Simulation summary

LuRhSn (space group P-62m), (10-10) surface, 13.0 Å film by HSE → calculated band-gap energy 0.00 eV
Zn3Sr2 (space group Cmce, No. 64) by GGA-PBEsol → lowest optical phonon frequency at Γ (imaginary shown as negative) 27.50 cm⁻¹
theta-Al2O3 (space group C2/m), (001) surface, 10.9 Å film by HSE06@PBE → E_vac − E_VBM 7.89 eV
SnO2 (space group P-3m1), sheet, 3 layers by r²SCAN+D3(BJ) → conduction band minimum below the vacuum level 5.77 eV [measured: SnO2 (P42/mnm): electron affinity = 4.5 eV]
Ir2Cr2C (space group C2/m, No. 12) by vdW-DF-C09 → density of states within about 0.4 eV of the Fermi energy 0.780 states/eV per atom
(101)-oriented Ru2WTa3 surface (space group P4/mmm, No. 123), slab thickness = 12.0 Å by r²SCAN → density of states within about 0.2 eV of the Fermi energy 0.745 states/eV per atom
Be2GeSiAs2P2 (space group P1, No. 1) by MACE-MPA-0+D3(BJ) (machine-learned potential) → cell volume per atom 17.8 A^3/atom
Ag4CuNi6Ir (space group Imm2, No. 44) by r²SCAN (remark: doubtful) → cell volume per atom 13.2 A^3/atom
ZrAu3 (space group Pmmn), (100) surface, 12.0 Å film by HISS+SOC → density of states within about 0.2 eV of the Fermi energy 0.436 states/eV per atom
CaScIn6 (space group P4/mmm), neutral Sc vacancy, 32-atom cell, from the pure elements by r²SCAN → formation energy 1.65 eV
AuAg2 (space group I41/amd) by HSE → density of states within about 0.4 eV of the Fermi energy 0.256 states/eV per atom
Pd4La2Sb3As (space group P-4m2, No. 115), neutral Pd-site vacancy (VPd) (site 2 of 3), 30-atom supercell, elemental reference states by r²SCAN+SOC (remark: doubtful: it includes the strain energy of another functional's geometry) → formation energy 1.09 eV